Na₃MoO₃F₃ (R3, #146), -3% biaxial strain in the (0001) plane / HSE06 / computed E_g^dir: 5.814 eV
AgRhS₂ (R3̄m, #166) / r2SCAN / computed E_g^dir: 1.186 eV